Simulation summary

Formula & Symmetry & Theory & Remark & Average electron effective mass [mₑ] \\
\hline
SnZnCdSe$_4$ & #82 & r²SCAN+D3(BJ) & - & 0.15 \\
InSc$_4$YN$_6$ & #156 & TASK & - & 0.42 \\
ordered Rb$_{0.5}$Na$_{0.5}$MgAs & #99 & DFT-r2SCAN & - & 0.17 \\
Cs2Ti2O5 & C2/m & r²SCAN+D3(BJ) & doubtful & 3.51 \\